At the r²SCAN level, tetragonal Pd₅TlSe (space group P4/mmm) shows a B_0 of 140 GPa.
At the r²SCAN level, Mg3Au2Ga4 (space group C2/m) shows a shear modulus of 21.0 GPa, a modulus of elasticity of 57.5 GPa, a ν of 0.37, a ρ of 7.47 g/cm³, a bulk modulus of 67.7 GPa and an A_U of 2.2.
According to r²SCAN, G-phase Ti₆Ni₁₆Si₇ has an ε″ (interband, 0.5 eV) of 103, an ε″ (interband, 0.75 eV) of 64, an ε″ (interband, 1 eV) of 38, an ε″ (interband, 1.25 eV) of 27, an ε″ (interband, 1.5 eV) of 32 and an ε″ (interband, 2 eV) of 24.
At the r2SCAN+rVV10 level, triclinic C₁₇H₁₈FeO (space group P1) shows a V/N of 8.5 Å3/atom.
According to r²SCAN, Pb4HgF10 (space group R-3m) has a computed direct band gap of 3.00 eV and a computed band gap with SOC of 2.75 eV.
At the HSE06 level, Ag3(PF6)F2 (space group C222) shows a computed direct band gap of 3.24 eV and a computed band gap with SOC of 3.19 eV.
According to r²SCAN, cubic V₆AlP (space group Pm3̄) has a color coordinate L* of 81, an a* (CIELAB colour) of 2, a b* value of 0.00 and a chroma in the CIE L*a*b* colour space of 2.
According to r²SCAN, cubic Nb₆GaSb (space group Pm3̄) has a R at λ = 450 nm of 56 %, a R at λ = 550 nm of 55 %, a R at λ = 633 nm of 57 % and a R at λ = 650 nm of 57 %.
At the r2SCAN+rVV10 level, Tl3TmSc2Te6 (space group C2/m) shows an energy offset between the first and second valence bands of 0.92 eV.
According to r2SCAN+rVV10, orthorhombic K₄I₃Cl (space group Cmmm) has an energy above the hull (EAH) of 22 meV/atom, a cohesive energy of the solid of 2.99 eV atom⁻¹, a ρ of 2.99 g/cm³ and a formation energy with SOC of -1.809 eV atom⁻¹.
At the r²SCAN level, NbO(PO4) (space group Cc) shows an electron band mass of 2.10 m0.
According to r2SCAN+rVV10 shifted to the HSE06 gap, orthorhombic Sm₂Te₂S (space group Cmcm) has a long-wavelength refractive index of 2.98, an electronic dielectric constant of 8.87, a refractive index at a wavelength of 589 nm of 3.58, an optical birefringence (λ → ∞) of 0.157, a Δn at 589 nm of 0.786 and a direct optical absorption onset E_onset at 1 μm⁻¹ of 1.83 eV.
At the r²SCAN level, orthorhombic V₆WGe (space group Amm2) shows a shortest V–V distance of 2.55 Å, a shortest V–Ge distance of 2.59 Å and a shortest V–W distance of 2.59 Å.
At the r²SCAN level, the 119Sn Mössbauer spectrum of monoclinic BaPd₂SnSb (space group P2₁/m) shows a Sn Mössbauer isomer shift with respect to CaSnO₃ or SnO₂ of 1.97 mm/s, a ΔE_Q(Sn) of 1.12 mm/s, a tin electric field gradient (V_zz) of -13.5 ×10²¹ V/m² and an asymmetry parameter η of the Sn EFG tensor of 0.04.
According to r²SCAN, tetragonal Ca₂IrPt₃Si₄ (space group P4̄m2) has a C_abs/V of a small sphere in water (400–700 nm) of 24 μm²/μm³ and a C_abs/V of a small sphere in water (700–1350 nm) of 5.3 μm²/μm³.
At the r2SCAN+SOC level, tetragonal NaPbRhF₆ (space group P4₂nm) shows a valence-band spin splitting Δ_v of 93 meV and a spin-splitting energy ΔE (CB) of 110 meV.